{"formula": "LiCrP2O7", "sg": "P21", "xc": "r2SCAN+U", "stiffness matrix element C44 [GPa]": 70.5, "stiffness matrix element C55 [GPa]": 49.2, "stiffness matrix element C66 [GPa]": 78.1, "stiffness matrix element C15 [GPa]": -28.9, "stiffness matrix element C25 [GPa]": -25.8, "stiffness matrix element C35 [GPa]": -24.7}
{"formula": "NbV2O6", "sg": "P1, triclinic", "xc": "r2SCAN+U", "stiffness matrix element C11 [GPa]": 266, "stiffness matrix element C12 [GPa]": 99.8, "stiffness matrix element C13 [GPa]": 100, "stiffness matrix element C22 [GPa]": 220, "stiffness matrix element C23 [GPa]": 99.5, "stiffness matrix element C33 [GPa]": 292}
{"formula": "C11H10N2O2S2", "sg": "P-1, triclinic", "xc": "r2SCAN+rVV10", "stiffness matrix element C44 [GPa]": 6.7, "stiffness matrix element C55 [GPa]": 9.0, "stiffness matrix element C66 [GPa]": 6.1, "stiffness matrix element C14 [GPa]": -2.6, "stiffness matrix element C15 [GPa]": -1.4, "stiffness matrix element C16 [GPa]": -0.1}
{"formula": "La4AgAu3", "sg": "Pmm2", "xc": "r2SCAN", "stiffness matrix element C11 [GPa]": 82.1, "stiffness matrix element C12 [GPa]": 52.9, "stiffness matrix element C13 [GPa]": 50.1, "stiffness matrix element C22 [GPa]": 94.1, "stiffness matrix element C23 [GPa]": 57.1, "stiffness matrix element C33 [GPa]": 94.6}
{"formula": "ScRh5Zn4", "sg": "P4/mmm, tetragonal", "xc": "r2SCAN", "stiffness matrix element C11 [GPa]": 256, "stiffness matrix element C12 [GPa]": 147, "stiffness matrix element C13 [GPa]": 143, "stiffness matrix element C33 [GPa]": 274, "stiffness matrix element C44 [GPa]": 89.4, "stiffness matrix element C66 [GPa]": 106}
{"formula": "NbNi4Zn3", "sg": "R-3m, rhombohedral", "xc": "r2SCAN", "stiffness matrix element C11 [GPa]": 280, "stiffness matrix element C12 [GPa]": 143, "stiffness matrix element C13 [GPa]": 102, "stiffness matrix element C33 [GPa]": 340, "stiffness matrix element C44 [GPa]": 31.7, "stiffness matrix element C14 [GPa]": -42.0}
{"formula": "Ca2Pt2Ga3Ge", "sg": "Cm, monoclinic", "xc": "r2SCAN", "stiffness matrix element C44 [GPa]": 71.0, "stiffness matrix element C55 [GPa]": 44.1, "stiffness matrix element C66 [GPa]": 35.1, "stiffness matrix element C15 [GPa]": 0.6, "stiffness matrix element C25 [GPa]": 1.9, "stiffness matrix element C35 [GPa]": 2.2}
{"formula": "C5H4NBr3", "sg": "C2/m", "xc": "r2SCAN+rVV10", "stiffness matrix element C46 [GPa]": 0.5}
{"formula": "BaAg2Cl6", "sg": "Immm, orthorhombic", "xc": "r2SCAN+rVV10", "stiffness matrix element C44 [GPa]": 8.9, "stiffness matrix element C55 [GPa]": 13.4, "stiffness matrix element C66 [GPa]": 8.2}
{"formula": "TiTaW4", "sg": "Cmmm, orthorhombic", "xc": "r2SCAN", "stiffness matrix element C11 [GPa]": 392, "stiffness matrix element C12 [GPa]": 176, "stiffness matrix element C13 [GPa]": 208, "stiffness matrix element C22 [GPa]": 382, "stiffness matrix element C23 [GPa]": 174, "stiffness matrix element C33 [GPa]": 384}
{"formula": "YMo2Si2C", "sg": "P4/mmm, tetragonal", "xc": "r2SCAN", "stiffness matrix element C11 [GPa]": 411, "stiffness matrix element C12 [GPa]": 86.4, "stiffness matrix element C13 [GPa]": 98.0, "stiffness matrix element C33 [GPa]": 299, "stiffness matrix element C44 [GPa]": 71.5, "stiffness matrix element C66 [GPa]": 56.2}
{"formula": "SrLa2Cu2O6", "sg": "I4/mmm, tetragonal", "xc": "r2SCAN", "stiffness matrix element C11 [GPa]": 268, "stiffness matrix element C12 [GPa]": 86.3, "stiffness matrix element C13 [GPa]": 81.6, "stiffness matrix element C33 [GPa]": 235, "stiffness matrix element C44 [GPa]": 55.7, "stiffness matrix element C66 [GPa]": 78.2}